Computed values

[r²SCAN-D4//ωB97X-D3(BJ)] product complex of the gas-phase ligand exchange MoOCl3 + Al(N(CH3)2)3 → MoO(N(CH3)2)Cl2 + Al(N(CH3)2)2Cl, S = 1/2 (remark: not checked against measurements): enthalpy change from the free reactants at 298 K = -267.2 kJ/mol